LAK on r2SCAN geometries gives InGaZnO4 (R3m) with Sc on 11.1% of the Ga sites (1.4×10²¹ cm⁻³) (crystal with Ga and Zn in separate layers, periodic array of neutral dopants, at the undoped r2SCAN lattice, no spin-orbit coupling) (remark: the same calculation in HSE06 missed its lab check) a calculated change in the band gap on doping (between the host-like band edges) of 0.124 eV.

r²SCAN predicts that substitutional Cu on the Zn site at the Zn-core 30° Shockley partial in SeZn (F-43m) (Burgers vector 1/6⟨112⟩, line along ⟨110⟩, glide plane (111), core structure: glide set, unreconstructed, one defect per 16.0 Å of line) (remark: not checked against measurements) has a transition level above the bulk valence band (0/-1, in the bulk) of 0.48 eV.

LAK ΔSCF on r2SCAN geometries predicts that an O atom (bonded to 1 Si at 1.72 Å and 2 Al at 1.84 Å; bonded to the added Si; 3.9 Å into the amorphous Al2O3 from the electrode's outer plane) at Si on Al's site (2.9 Å into the amorphous Al2O3 from the electrode's outer plane) in a stack of TaN(001)/amorphous Al2O3/TaN(001) with an excess of 4.8 O atoms nm⁻² (remark: atoms' shifts narrowly missed their lab check; one small model of the interface; the stack has a lower, rebuilt form; the oxide's binding energies are probably too high) has a core-level O 1s binding energy (from the Fermi level, calibrated to one measured line) of 533.51 eV.

optB88-vdW//rev-vdW-DF2 gives the dissociation of adsorbed SiCl2CH3 to adsorbed CH3 and SiCl2 on Si-terminated HfSi(210) (lattice constants b < c < a) (remark: the same calculation in rev-vdW-DF2 missed its lab check) an activation barrier from the adsorbed reactant of 1.35 eV.

r2SCAN+rVV10 predicts that the reaction HCl(g) → Cl* + H* (dissociative adsorption) at two atoms of one trimer (bare As and bare As) on clean (111)B surface of InAs with 2×2 reconstruction (A = 1.92 nm² per surface cell) (remark: not checked against measurements) has an adsorption energy before reaction (negative if bound) of -0.29 eV, a reaction energy (from the separated reactants to the product) of 0.94 eV and a reaction energy (from the separated reactants to the product, at the best site found) of 0.94 eV.

rev-vdW-DF2 predicts that the band of the antisymmetric W-F stretch of F bonded to W (one mode per cell) at the reacting site before the step O-H* + O-WF5* → (O)2WF4* + HF (earlier: WF6 binds at O-H and loses F as HF) on OH-terminated amorphous InGaZnO4 (6.9 OH nm⁻²) (in-plane cell area of 1.2 nm²) (remark: such values missed their lab check in r2SCAN+rVV10; one small patch, and a learned potential made the glass) has a harmonic wavenumber of 577 cm-1.

HSE06 predicts that a boron–chlorine defect pair (BSi–ClC) in 4H-CSi (4H polytype, charge -1, spin 1/2, on the hexagonal site of C and the quasi-cubic site of Si, about C1 symmetry, nucleus: C with 4 Si at 1.88 to 1.89 Å, 4.42 Å from the atom with the most spin) has an isotropic ¹³C hyperfine coupling a of 23.1 MHz, an axial ¹³C hyperfine coupling b (A∥ = a + 2b) of 1.47 MHz, a net spin on the atom (in its Voronoi cell) of 0.016 electrons, a net s spin on the atom (in its PAW sphere) of 0.003 electrons and a net p spin on the atom (in its PAW sphere) of 0.008 electrons.

G₀W₀@r2SCAN + r2SCAN relaxation energies gives a nickel interstitial (Ni_i) in ordered In0.5Al0.5P (P-4m2) (remark: a lower state may be missing; less sure for a partly filled d or f shell; not converged with the cell's size; not checked against measurements) a transition level above valence band (+1/0) of 0.88 eV.

HSE06 predicts that Al on Si's site with added H near the interface of nitrided SiO2 on the polar faces of 4H-SiC (d = 5.8 Å into 4H-SiC, interface 1, 4H-SiC (0001) (Si face)/nitrided SiO2) (remark: one site in one model) has a net spin moment (charge state -2) of 0.00 μB.

HSE06 on r2SCAN geometries predicts that an O atom (neighbours Zn at 1.97 Å (which has 4 O), Zn at 1.97 Å (5 O), In at 2.16 Å (5 O), In at 2.21 Å (5 O); 3.61 Å from the defect) at an O vacancy (charge +2; the missing O was bonded to 2 In and 2 Zn; nearest metals Zn at 2.1 Å, Zn at 2.3 Å, In at 2.4 Å, In at 2.4 Å and Zn at 2.8 Å) in amorphous In-Zn oxide (In:Zn = 1:2) (remark: such values missed their lab check; a learned potential made the glass; includes a lasting rearrangement of the glass) has a quadrupole coupling C_Q of ¹⁷O of 1.94 MHz and a field-gradient asymmetry η of 0.63.

TASK on r2SCAN geometries gives hydrogen-doped TiO2 in the anatase (I41/amd) structure (H on 3.12% of O sites, 1.8×10²¹ H atoms per cm³) (neutral dopants on a regular lattice, r2SCAN cell of the dopant-free crystal, SOC off) (remark: not checked against measurements) a shift of the valence band edge on doping (aligned at the host's cores) of -0.104 eV, a spectral weight kept by the valence band edge of 89 %, a share of the valence band edge on H of 0.1 %, a shift of the conduction band edge on doping (aligned at the host's cores) of 0.085 eV, a spectral weight kept by the conduction band edge of 98 % and a share of the conduction band edge on H of 0.0 %.

HSE06 predicts that Pt_Si + H near the SiO2/Si(001) interface (at a depth of 3.6 Å in the Si from interface 1) (remark: one site in one model; one charge is only metastable; not checked against measurements) has a transition level above valence band of Si (-1/-2) of 1.41 eV.

RPBE on r2SCAN geometries predicts that Co on Ta's site in TaN (P-62m) (the lowest of the inequivalent sites, rich limits set by the pure elements or spontaneous vacancies, ignoring other compounds) (remark: not checked against measurements; may not be converged with the cell's size) has a solution energy (Ta-rich, Co from bulk Co) of 2.85 eV and a solution energy (N-rich, Co from bulk Co) of 0.88 eV.

rev-vdW-DF2 gives Co(CO)2(NO)/Co(0001) (remark: a ligand is bound by another atom than usual; some starts fell apart, so it may be short-lived) a shortest bond from adsorbate N to surface Co of 1.84 Å, a longest Co-O bond length within the adsorbate of 2.05 Å, a longest C-O bond length within the adsorbate of 1.26 Å and a Co-C bond length within the adsorbate of 2.23 Å.

r2SCAN+rVV10 predicts that a shorted capacitor of wurtzite Al0.75Y0.25N (0001) between W(110) electrodes (8 cation planes thick, ordered alloy with zigzag chains of the rarer cation, bcc W strained to fit the film, single domain) (remark: the same calculation in HSE06 missed its lab check; the electrode is strained by up to 5.4%; an interface reacted) has an electron barrier (interface that the polarization points away from) of 0.78 eV, an electron barrier (interface that the polarization points toward) of 1.62 eV, a hole barrier (interface that the polarization points away from) of 2.52 eV and a hole barrier (interface that the polarization points toward) of 1.67 eV.

LAK on r2SCAN geometries gives an In atom (bonded to 5 O at 2.03 to 2.42 Å) in non-crystalline In–Ga–Zn oxide with [In]:[Ga]:[Zn] = 10:1:1 (non-defective cell, melt-quench realization 6) (remark: such values missed their lab check, which had only other elements; a learned potential made the glass) a quadrupole coupling C_Q of ¹¹⁵In of -326 MHz.

HSE06+D3(BJ) predicts that an O vacancy near the interface of amorphous SiO2 on monolayer MoS2 (6.1 Å into the amorphous SiO2 from interface 1, at a site bonded to 2 Si) (remark: one site in one model) has a net spin moment (charge state +2) of 0.00 μB and a shortest distance across the vacancy, Si-Si (charge state +2) of 4.49 Å.

LAK on r2SCAN geometries predicts that a Ga atom (bonded to 4 O at 1.85 to 1.89 Å) in amorphous In-Ga oxide (In:Ga = 1:1) (defect-free, quenched sample 7) (remark: such values missed their lab check; a learned potential made the glass) has a quadrupole coupling C_Q of ⁷¹Ga of -10.5 MHz.

optB88-vdW//rev-vdW-DF2 predicts that HCO/Ru(0001) precovered with cod at a density of 1.3 nm⁻² (1.59 nm² cell, cod: 1,5-cyclooctadiene) (remark: the same calculation in rev-vdW-DF2 missed its lab check on clean surfaces) has a formation energy (against CH4(g), H2O(g) and H2(g)) of 1.09 eV.

PBEsol predicts that N diffusion along the coincidence interface of Rh(111) with Al-terminated α-Al2O3(0001) (matched at 3:1 surface cells, rotated by 30°, Al2O3 strained by -2.2% and -2.2%) (remark: the same calculation in r2SCAN missed its lab check; an idealized interface; some host atoms leave their sites in the lowest form; the cell's two interfaces act on each other across the thin layer) has an energy of the interstitial N above the most stable state of N there of 0.00 eV.

r2SCAN with HSE06 band edges + a polaron self-interaction correction gives aluminum-site lithium (LiAl) in zinc-blende AlP (remark: may be too deep) a transition level above valence band (-1/-2) of 1.20 eV and a transition level below conduction band (-1/-2) of 1.08 eV.

HSE06 gives fluorine substituting for oxygen in amorphous indium gallium zinc oxide (In:Ga:Zn = 2:1:1) (former O site (originally 2 × Ga at 1.86/1.88 Å, 1 × Zn at 2.10 Å, 1 × In at 2.14 Å)) (remark: a learned potential made the glass; not checked against measurements; one site in one model; includes a lasting rearrangement of the glass) a Fermi level, counted upwards from the conduction band minimum, at which the ion takes two electrons and parts into a neutral O vacancy and a distant ion (charge +1) of 0.69 eV.

HSE06 predicts that Sn on Ga's site next to a vacancy of Ga in zinc-blende GaAs (F-43m) (in its lowest form at each charge) has a relaxation volume (charge -1, Fermi level at the valence band top) of -4.5 Å³, a relaxation volume (charge -1, Fermi level at the conduction band bottom) of -23.3 Å³, a slope of the formation energy with tensile biaxial strain in the (001) plane (charge -1, Fermi level at the valence band top, minimum over orientations) of 14 meV/%, a slope of the formation energy with tensile biaxial strain in the (001) plane (charge -1, Fermi level at the valence band top, maximum over orientations) of 32 meV/%, a slope of the formation energy with tensile strain under uniaxial stress along [110] (charge -1, Fermi level at the valence band top, minimum over orientations) of -13 meV/% and a slope of the formation energy with tensile strain under uniaxial stress along [110] (charge -1, Fermi level at the valence band top, maximum over orientations) of 35 meV/%.

PBEsol on rescaled r2SCAN geometries predicts that a freestanding nanowire (growth direction [110], diameter 1.58 nm) of NbP (I41md) (wire stoichiometry Nb29P29, 58 atoms in the 1D unit cell, temperature 300 K, axial current flow) (remark: not checked against measurements; partly reconstructed from the ideal cut; functionals differ widely on its moments) has a ballistic conductance (Fermi level shifted by -0.2 eV) of 4.70 G₀, a ballistic conductance (Fermi level shifted by -0.1 eV) of 5.40 G₀, a ballistic conductance (Fermi level shifted by +0.1 eV) of 4.85 G₀ and a ballistic conductance (Fermi level shifted by +0.2 eV) of 4.07 G₀.